First-principles data

* tetragonal lanthanum aluminum boride (La₂Al₂B₉) [#139], element: Al: r²SCAN, with a core hole mean Al 2p3/2 core-level binding energy from core-hole calculations 72.29 eV, span of 2p3/2 XPS binding energies over all aluminum sites 0.63 eV